We ran hybrid DFT (HSE06) on TiTaC2 in R-3m and found that its DOS within ~0.4 eV of E$_F$ is 0.212 states/eV per atom. We ran HISS on a sheet of SbSeCl in C2/m (4 layers) (remark: doubtful) and found that its CBM effective mass is 0.27 mₑ. When 1T-TiSe2 in P-3m1 is calculated with r²SCAN+D3(BJ), the DOS within ~0.4 eV of E$_F$ is 0.290 states/eV per atom. We ran DFT (r2SCAN) on BeP2 in P21/c and found that its a-axis length is 8.194 Å, its lattice constant b is 6.888 Å and its lattice constant c is 7.084 Å.